First-principles data

Compound & System & Theory & Remark & Result \\
\hline
pristine TiN(100) & reaction MoCl5 → MoCl4* + Cl* at a full inhibitor layer of methanethiol (bound by MeSH → CH3S* + ½ H2; 6.2 per nm²), 1.78 nm² cell & r²SCAN+rVV10 & - & dTS(Mo–Cl), reacting atoms 3.36 angstrom; dTS(Cl–Ti), reacting atoms 2.29 angstrom \\
bare Pt(111) slab & reaction MoO2Cl2 → MoO2Cl* + Cl* at a full inhibitor layer of ethanol (bound by EtOH → C2H5O* + ½ H2; 4.2 per nm²), 1.67 nm² cell & r²SCAN+rVV10 & the inhibitors move aside, over an unknown barrier; the reference layer relaxed to a lower form & dTS(Mo–Cl), reacting atoms 3.17 angstrom; dTS(Mo–Pt), reacting atoms 2.58 angstrom; dTS(Cl–Pt), reacting atoms 2.71 angstrom \\
bare Mo(110) & reaction MoCl5 → MoCl4* + Cl* at a full inhibitor layer of pentanenitrile (bound by BuCN → C5H8N* + ½ H2; 2.6 per nm²), less one molecule per cell,, 1.54 nm² cell & r²SCAN+rVV10 & - & shorter reacting Mo-Cl distance at the transition state 2.52 angstrom; max of the two reacting Mo-Cl distances at the TS 2.98 angstrom; reacting Mo–Mo distance in the transition state 2.74 angstrom \\
bare W(110) slab & reaction MoCl5 → MoCl4* + Cl* at a full inhibitor layer of benzaldehyde (bound by benzaldehyde → C7H5O* + ½ H2; 2.0 per nm²), 1.48 nm² cell & r²SCAN+rVV10 & an unconfirmed saddle; other bonds change too; the inhibitors move aside, over an unknown barrier & dTS(Mo–Cl), reacting atoms 2.77 angstrom; dTS(Mo–W), reacting atoms 2.71 angstrom; dTS(Cl–W), reacting atoms 2.48 angstrom \\